Computed values

r²SCAN+U run on AgZnF3 [P4/mmm] finished: formation enthalpy = -1.97 eV per atom
PBE run on KLaSe2 [R-3m] finished: formation enthalpy = -1.83 eV per atom
r2SCAN run on Cs3Ag3P2 [P6_3/mmc] finished: formation enthalpy = -0.31 eV per atom
PBE0 run on fluorite-type YbF2, spin-paired calculation finished: formation enthalpy = -3.93 eV per atom [experiment: YbF2 (Fm-3m): formation enthalpy -1184 kJ/mol (298 K)]
r2SCAN run on PbGeF8 [R-3] finished: formation enthalpy = -2.27 eV per atom
r2SCAN run on ScPtC [F-43m] finished: formation enthalpy = -0.17 eV per atom
PBE run on Nb13Sb3 [Fm-3] finished: formation enthalpy = -0.21 eV per atom
r²SCANh run on TlY3F10 [Fm-3m] finished: formation enthalpy = -4.17 eV per atom
r2SCAN run on Li3TcO5 [Cc] finished: formation enthalpy = -1.88 eV per atom
r2SCAN run on Nb2V3Ir [R-3m] finished: formation enthalpy = -0.36 eV per atom
r2SCAN run on CeFe8Ni4 [I4/mmm] finished: formation enthalpy = -0.08 eV per atom
r²SCAN+U run on Cs3NiSiO5 [P1] finished: formation enthalpy = -1.97 eV per atom